Computed values

## hexagonal W2MoSe4Te2 (P-6m2, hexagonal)
r2SCAN+rVV10 results
V/N: 23 Å³ per atom

## Pd2Cu7Sn3 (Imm2)
HSE06 results
E_form: -0.2 eV/atom

## tetragonal Pb3HgTe4 (P4/mmm, tetragonal), 8 GPa
LDA results
R at 589 nm: 70.26 %
optical constant k at λ = 589 nm: 5.373
index of refraction at 193 nm: 1.355
optical constant k at λ = 193 nm: 1.842

## tetragonal Ir4Zn3Si (I4/mmm, tetragonal)
HSE06 results
single-crystal elastic constant C33: 364.7 GPa
single-crystal elastic constant C44: 119.2 GPa
Poisson's ratio from the Hill-averaged bulk and shear moduli: 0.299
longitudinal wave velocity of the polycrystalline aggregate: 5.080 km/s
aggregate shear-wave velocity V_S: 2.720 km/s
elastic-constant Debye temperature T_D: 382.1 K

## monoclinic Ta2NbVO10 (Cm, monoclinic)
SCAN results
theoretical minimum direct band gap: 1.483 eV

## monoclinic MnCo6 (C2/m, monoclinic)
SevenNet-l3i5 (machine-learned potential) results
K_0: 76 GPa

## orthorhombic TaNb2WS8 (Imm2, orthorhombic)
LDA results
theoretical bandgap energy: 0.0 eV

## orthorhombic MoCu5 (Cmmm, orthorhombic)
r2SCAN results
DOS near E_F (about ±0.2 eV): 0.494 states/eV per atom

## trigonal ordered In0.5Ga0.5Te (P3m1, trigonal)
r2SCAN+D3(BJ) results
orientationally averaged effective hole mass (harmonic average): 0.186 m₀
polycrystalline shear modulus in the Voigt-Reuss-Hill approximation: 14.08 GPa
VRH-averaged elastic modulus E: 35.49 GPa
single-crystal elastic constant C11: 68.27 GPa
single-crystal elastic constant C12: 21.73 GPa

## tetragonal LiMnAs (P4/nmm, tetragonal), biaxially strained by -1% in the (100) plane
LDA results
net spin moment: 0.0 Bohr magnetons per atom

## tetragonal calcium carbide (I4/mmm, tetragonal), biaxially strained by +4.5% in the (001) plane
PBEsol results
lowest zone-centre optic mode frequency (negative when imaginary): 160.3 1/cm
mean electronic dielectric constant ε_∞: 3.956
isotropically averaged refractive index n(λ → ∞): 1.989
optical anisotropy Δn (n_e − n_o): 0.281
measured: unstrained CaC2 (I4/mmm): size of the birefringence = 0.05 (at 589 nm); unstrained CaC2 (tetragonal, I4/mmm): refractive index = 1.75 (at 589 nm, single value)

## monoclinic molybdenum dioxide (C2/m, monoclinic)
r2SCAN results
net spin moment: 0.7 Bohr magnetons per atom

## triclinic ZnAs2F12 (P-1, triclinic), 1.5 GPa
r2SCAN+D3(BJ) results
remark: doubtful
orientationally averaged effective hole mass (harmonic average): 4.103 m₀

## rhombohedral Ga2B2P3Sb (R3m, rhombohedral)
PBEsol results
theoretical bandgap energy: 0.5 eV

## orthorhombic BaLuCuS2Te (Cmcm, orthorhombic)
PBEsol results
E_form: -1.5 eV/atom

## cubic Ir3Ge (Pm-3m, cubic)
r2SCAN+SOC results
DOS near E_F (about ±0.2 eV): 0.848 states/eV per atom